Simulation summary

compound & symmetry & system & method & remark & result \\
\hline
scheelite-type sodium dysprosium tungstate & I4̄ & - & r2SCAN & 4f moments left out & magnetic moment 0.00 μB/atom \\
weberite-type Ag₂Te₂O₇ & - & - & r2SCAN & - & volume 12.9 Å³/atom \\
Ta₂WBe₂ & P4/mbm & - & r2SCAN & - & adsorption energy of F by r2SCAN -2.196 eV \\
Li2GeS3 & Cmc21 & - & HSE06 & - & calculated band gap 3.51 eV \\
wollastonite-1A (calcium metasilicate) & - & - & DD-RSH-CAM & - & calculated band gap 9.05 eV \\
MnNiP₂ & Pmc2₁ & - & r2SCAN+rVV10 & - & elongation of the equilibrium shape 1.07; flatness of the equilibrium shape 1.034; mean surface energy of the equilibrium shape 1.39 J/m²; formation energy of a 5 nm particle -0.382 eV per atom \\
Y₇Rh₃ & P6₃mc & - & r2SCAN & - & largest atomic moment 0.07 μB; magnetisation 0.01 T; size of the spin polarisation at Fermi level 8 % \\
Cr₅Si & P3̄m1 & - & PBEsol & - & density 7.15 g/cm³; energy above competing phases 103 meV/atom; states at Fermi level 0.68 per eV per atom \\
Tl₃TaS₄ & I4̄3m & - & r2SCAN+rVV10 & - & shear modulus 7 GPa; Young's modulus 19 GPa \\
ThZrC₂ & R3̄m & spin-unpolarized & r2SCAN & - & density 8.97 g/cm³; cohesive energy 7.29 eV/atom; states at Fermi level 0.155 per eV per atom \\
CaCd7Zn8Se8S8 & P1 & - & r2SCAN & - & volume 24.2 Å³/atom \\
ScInTe₃ & Cmc2₁ & - & the study of doping limits (r2SCAN+rVV10, against HSE06's band edges) & - & n-type doping limit below the conduction-band bottom 0.00 eV; p-type doping limit above the valence-band top -0.24 eV \\
BaZn(SeO3)2 & P21/c & - & HSE06 & - & calculated least direct gap 5.34 eV \\
Na₂Pt₃Ga & R3̄m & neutral missing platinum atom (v(Pt)) & r2SCAN & - & change of the net moment by a vacancy 0.00 μB \\
CuHg₂AlS₄ & I4̄ & - & DD-RSH-CAM with spin-orbit coupling & - & calculated band gap 1.84 eV \\
PrAsO4 & I41/a & - & HSE06 & 4f levels left out & calculated least direct gap 6.22 eV; calculated band gap with spin-orbit coupling 6.21 eV \\
YZrCo₇ & R3̄m & (011̄2) face & r2SCAN & - & surface energy 2.10 J/m2 \\
Sc6Pt5 & Immm & (123) surface & r2SCAN+rVV10 & - & surface energy 1.53 J/m2 \\
inverse spinel NiFe2O4 & Imma & - & r2SCAN+U & - & energy of a vacancy of O in a face 2.02 eV \\
InSb₂S₄I & C2/m & - & HSE06+D3 & - & formation energy -0.45 eV/atom \\
Ca2PtIrO6 & C2/m & - & r2SCAN & - & shear modulus 74 GPa; Young's modulus 194 GPa \\
HfMn₆Ge₆ & P6/mmm & - & r2SCAN & - & largest atomic moment 2.42 μB; magnetisation 0.00 T; size of the spin polarisation at Fermi level 0.00 %; lead of parallel spins over the best other order -15 meV per magnetic atom \\
aluminum oxyiodide & Pca2₁ & - & the RPA on parting layers (on PBEsol's orbitals, with r2SCAN+rVV10's spacing and relaxation) & - & exfoliation energy by the RPA 10.1 meV/Å² \\
RbLaF4 & Pnma & - & HSE06 & - & calculated band gap 9.12 eV \\